Simulation summary

Task: estimate the r2SCAN result for a (112)-oriented TiAl3-type TaPd3 surface (top layer TaPd3, then TaPd3).
Answer: vertical relaxation of surface palladium (negative towards the centre of the slab) 0.02 Å and vertical relaxation of surface tantalum (negative towards the centre of the slab) -0.20 Å

Q: What does r2SCAN give for the (110) surface of NaBa2ReO6 [Fm-3m] (ending in 2 O over NaBa2ReO2)?
A: The vertical relaxation of surface oxygen (negative towards the centre of the slab) is -0.11 Å.

Q: What does r2SCAN give for a (010)-oriented orthorhombic MgZrZn3 surface [Cmcm, #63] (top layer Mg, then Zn)?
A: The vertical relaxation of surface magnesium (negative towards the centre of the slab) is -0.06 Å.

Q: What does r2SCAN give for a (010)-oriented orthorhombic BaCoOS surface [Cmcm, #63] (top layer S, then Ba)?
A: The vertical relaxation of surface sulfur (negative towards the centre of the slab) is -0.01 Å.

Q: What does r2SCAN give for a (11-1)-oriented monoclinic Gd4B3C4 surface [P2/m, #10] (top layer GdBC, then Gd2BC2)?
A: The vertical relaxation of surface carbon (negative towards the centre of the slab) is -0.06 Å, the vertical relaxation of surface gadolinium (negative towards the centre of the slab) is -0.10 Å and the vertical relaxation of surface boron (negative towards the centre of the slab) is -0.07 Å.

Task: estimate the r2SCAN result for a (001)-oriented tetragonal Cu2HgSiSe4 surface [I-42m, #121] (top layer half a layer of Cu, then 2 Se).
Answer: vertical relaxation of surface copper (negative towards the centre of the slab) -1.17 Å

Task: estimate the r2SCAN+rVV10 result for a (001)-oriented monoclinic CrPSe3S surface [C2/m, #12] (top layer 2 Se, then Se).
Answer: vertical relaxation of surface selenium (negative towards the centre of the slab) 0.02 Å

Task: estimate the r2SCAN+U result for a (131)-oriented orthorhombic FeSbO4 surface [Cmmm, #65] (top layer O, then O and FeSb).
Answer: vertical relaxation of surface oxygen (negative towards the centre of the slab) 0.09 Å

Q: What does r2SCAN give for the (010) surface of La3Ni [Pnma] (ending in La over LaNi)?
A: The vertical relaxation of surface lanthanum (negative towards the centre of the slab) is -0.15 Å.

Q: What does r2SCAN give for the (114) surface of Mg7Sn [I4/mmm] (ending in Mg7Sn over Mg7Sn)?
A: The vertical relaxation of surface magnesium (negative towards the centre of the slab) is 0.04 Å and the vertical relaxation of surface tin (negative towards the centre of the slab) is -0.04 Å.

Task: estimate the r2SCAN result for a (111)-oriented orthorhombic Ca2Zn3Si surface [Fmmm, #69] (top layer 2 Zn, then 2 Ca).
Answer: vertical relaxation of surface zinc (negative towards the centre of the slab) -0.21 Å

Q: What does r2SCAN+rVV10 give for the (010) surface of In2Te2S [Imm2] (ending in InTe over S)?
A: The vertical relaxation of surface tellurium (negative towards the centre of the slab) is 0.83 Å and the vertical relaxation of surface indium (negative towards the centre of the slab) is -0.33 Å.

Q: What does r2SCAN give for a (100)-oriented monoclinic Gd5Ru2 surface [C2/c, #15] (top layer Gd, then Ru)?
A: The vertical relaxation of surface gadolinium (negative towards the centre of the slab) is -0.15 Å.

Task: estimate the r2SCAN+U result for a (100)-oriented monoclinic Cs2NaMnF6 surface [C2/m, #12] (top layer Cs, then F and Cs).
Answer: vertical relaxation of surface cesium (negative towards the centre of the slab) -0.19 Å

Task: estimate the r2SCAN+rVV10 result for a (110)-oriented vacancy-ordered double perovskite Rb2TiBr6 surface (top layer 2 Br, then Rb2TiBr2).
Answer: vertical relaxation of surface bromine (negative towards the centre of the slab) -0.02 Å

Task: estimate the r2SCAN result for the (11-20) surface of LaMo6Se8 [R-3] (ending in half a plane of Se over half a plane of Se and Mo).
Answer: vertical relaxation of surface selenium (negative towards the centre of the slab) 0.05 Å